Calculated properties

Q: What does rev-vdW-DF2 give for a nanosheet of GeSb₂S₄ (double layer, interlayer rotation 180°, S–S eclipsed across the interface)?
A: The lattice parameter a is 3.845 Å, the average nearest-neighbor distance is 2.656 Å, the z_max − z_min of the atomic positions is 23.63 Å and the centre-to-centre interlayer spacing is 13.59 Å.